{"compound": "spinel CoNi₂O₄", "space_group": "Fd3̄m", "method": "PBEsol", "remark": "doubtful", "average volume per atom [Å³ per atom]": 9}
{"compound": "Ta₂VRu₃", "space_group": "P6₃/mmc", "method": "optB88-vdW", "remark": "doubtful: it includes the strain energy of another functional's geometry", "enthalpy of formation [eV atom⁻¹]": -0.2}
{"compound": "KLiAgAs", "space_group": "R3m", "method": "mBEEF", "average volume per atom [Å³ per atom]": 25}
{"compound": "Nb₄ZrB₆", "space_group": "Cmmm", "method": "r²SCAN", "enthalpy of formation [eV atom⁻¹]": -0.9}